Calculated properties

amorphous GaZnO_x (Ga/Zn = 1/2), H atom (neighbours Zn at 1.67 Å (which has 3 O), Zn at 1.68 Å (3 O); nearest O at 2.59 and 2.68 Å) at an O vacancy with one H 2.1 Å away (charge 0; as H on metal; the missing O was bonded to 1 Ga and 3 Zn; the metals nearest to the vacant site are Ga at 1.7 Å, Zn at 2.1 Å, Zn at 2.4 Å, Zn at 2.4 Å and Zn at 3.3 Å) by LAK on r²SCAN geometries (remark: not checked against measurements; a learned potential made the glass; it may ionize in a larger cell; this form is never the stable one in HSE06) -> isotropic ¹H hyperfine coupling 16.9 MHz, principal ¹H hyperfine value (smallest in size) 15.0 MHz, principal ¹H hyperfine value (middle in size) 15.1 MHz, principal ¹H hyperfine value (largest in size) 20.5 MHz